Calculated properties

We ran HSE06-D3(BJ)//r2SCAN+rVV10 on the reaction O-H* + CoCp2 → O-Co(C5H5)* + CpH (CoCp2 = bis(cyclopentadienyl)cobalt) on amorphous Al2O3 with 7.2 OH per nm² (1.11 nm² cell) (remark: not checked against measurements; its electronic state is in doubt; one patch of a glass that a learned potential made; the slab has a lower form) and found that its overall energy change of reaction from isolated reactants to isolated products is 0.23 eV and its desorption energy E_des of the gas-phase product is 0.18 eV.
We ran optB88-vdW//rev-vdW-DF2 on the reaction Ru(C2H5)Cp(CO)2* → Ru(C2H4)Cp(CO)2* + H* on Ru(0001) (remark: this method puts whole depositions too far uphill) and found that its ΔrE for separately adsorbed species is -1.40 eV.
When Zn on Si's site in 4H-SiC in P63mc (4H polytype, hexagonal (h) Si site, neutral, 2 unpaired electrons, 1e20 defects/cm³, averaged over directions) is calculated with HSE06 (partly with r2SCAN force constants) + T-matrix and Boltzmann transport (remark: the same calculation in r2SCAN missed its lab check; leaves out scattering by the defect's spin or reorientation; rough, as its electronic state depends on the k-points), the lattice thermal conductivity at 300 K with a boundary scattering length of 20 nm is 23.9 W/(m K), the lattice thermal conductivity at 300 K with a boundary scattering length of 100 nm is 47.3 W/(m K) and the lattice thermal conductivity at 300 K with a boundary scattering length of 1000 nm is 77.5 W/(m K).
We ran LAK + Boltzmann transport with a constant relaxation time on Cr3Si-type Nb3Si (relaxed using the r2SCAN functional) (remark: the same calculation in r2SCAN missed its lab check on Hall coefficients for a constant mean free path; the lattice has imaginary phonons at 295 K in one or more functionals) and found that its low-field Hall coefficient R0 at T = 295 K is 0.865 ×10⁻¹⁰ m³/C.
When an overlayer of NH3 species on the NiSi(010) slab terminated by both Ni and Si atoms (bulk axes b < a < c) (in-plane cell area 1.16 nm²) is calculated with optB88-vdW//rev-vdW-DF2 (remark: not checked against measurements), the average adsorption energy per adsorbate at a coverage of 0.9 nm⁻² (negative if bound) is -1.07 eV, the average adsorption energy per adsorbate at a coverage of 3.5 nm⁻² (negative if bound) is -0.89 eV, the average adsorption energy per adsorbate at a coverage of 5.2 nm⁻² (negative if bound) is -0.69 eV and the average adsorption energy per adsorbate at a coverage of 6.9 nm⁻² (negative if bound) is -0.58 eV.
When CH3CH2C(O)CHCHCHCHCH* + O* → CH3CH2C(O)CHCHCCHCH* + OH* on Mo(110) is calculated with r2SCAN+rVV10//rev-vdW-DF2 (remark: the same calculation in rev-vdW-DF2 missed its lab check), the ΔE‡ from the separately adsorbed reactants is 1.50 eV.
We ran PBEsol + non-self-consistent spin-orbit coupling on rescaled r2SCAN geometries on a free-standing [110] nanowire (d = 1.2 nm) of RhAl in Pm-3m, no. 221 (36 atoms per unit cell, composition Al18Rh18, T = 300 K, transport along the wire axis) (remark: not checked against measurements; a slightly lower magnetic state may exist) and found that its ballistic Landauer conductance at μ − EF = -0.2 eV is 6.60 G₀, its ballistic Landauer conductance at μ − EF = -0.1 eV is 8.39 G₀, its ballistic Landauer conductance at μ − EF = +0.1 eV is 9.17 G₀ and its ballistic Landauer conductance at μ − EF = +0.2 eV is 6.61 G₀.
We ran rev-vdW-DF2 on CH3NCH2O(ads) → CH3NCHO(ads) + H(ads) on the Cu(111) surface and found that its TS C···H distance (bond cleavage) is 1.42 Å, its absolute value of the transition-state imaginary frequency, frozen slab is 836 1/cm, its net adsorbate charge at the transition state from Bader analysis is -0.85 e and its ZPE correction to the forward barrier is -0.17 eV.
We ran PBE0-D3(BJ)//ωB97X-D3(BJ) on gaseous GeMeEt (name: ethyl(methyl)germanium) (remark: not checked against measurements) and found that its IP_vert is 8.00 eV, its first adiabatic ionization energy is 7.57 eV, its vertical EA is 0.51 eV, its AEA is 0.63 eV and its vertical photodetachment energy of the anion is 0.66 eV.
When RuAl6 in Cmcm, no. 63 is calculated with r2SCAN+rVV10//rev-vdW-DF2 (remark: has imaginary modes), the harmonic formation enthalpy at 298 K is -0.337 eV/atom.
We ran DFT-r2SCAN on As_O in monoclinic Ga2O3 (O site in a shell of 3 Ga, mean radius 1.87 Å, charge states +1 and 0 with net moments of 0 μB and 1 μB respectively, the 0 state being metastable) (remark: one charge is never the lowest (negative U); this method missed its lab check) and found that its (+/0) donor level above the valence band is 2.70 eV and its (+/0) donor level below the conduction band is 0.32 eV.
We ran r2SCAN on r2SCAN+rVV10 geometries on one triplet O2 molecule in Si28B24N54C8H10 model of amorphous SiBCN with 8 at.% hydrogen (at the limiting constriction of one cell, ringed by 2 Si, 5 B, 2 C and 5 N atoms, centre 1.31 Å from the nearest atom of the unperturbed matrix, nearest contact O–H at 1.96 Å) (remark: not checked against measurements; the glass is a bond-switching model; the search can miss sites where the gas takes an electron or reacts; for the intact gas, which may also react with the glass) and found that its activation energy of permeability (peak of the lowest-barrier path across the glass, gas-phase reference) is 1.64 eV and its diffusion barrier (highest point on the lowest-barrier path through the glass, relative to the lowest-energy site) is 1.75 eV.